DFT results

crystal & symmetry & system & theory & remark & result \\
\hline
rhombohedral InAl$_{4}$P$_{3}$As$_{2}$ & R3m, No. 160 & biaxial ε$_{∥}$ = +1.6%, (0001) plane & GFN1-xTB (tight binding) & - & atomic volume 23 Å3/atom \\
MnPO3 & C2/m & - & GGA-PBE & - & calculated band-gap energy 1.4 eV \\
AuAlF4 & Cmmm & - & MS2 & doubtful: it includes the strain energy of another functional's geometry & ΔE$_{f}$ -2.2 eV/atom \\
Ca2TiRuO6 & I4/m & - & SevenNet-0 (machine-learned potential) & - & lowest zone-center optical phonon frequency (negative if imaginary) -125.7 cm⁻¹ \\